Computed values

[DFT (r2SCAN)] a Si dangling bond (backed by three N) with P in place of the Si near the interface of SiO2 on Si3N4 (model 2), 2.3 Å into the amorphous Si3N4 from interface 1 (remark: one site in one model; one charge is only metastable; the glass itself may hold the carrier; the same calculation in HSE06 missed its lab check): transition level above valence band of amorphous Si3N4 (+1/0) = -0.42 eV